[SCAN] orthorhombic Al6Ir2CoNb2Ti in #65 (remark: doubtful: it includes the strain energy of another functional's geometry): energy of mixing ΔE_mix (reference states: Ti3CoIr2Al6 and Nb3CoIr2Al6, both in space group Cmmm) = -13.52 meV per atom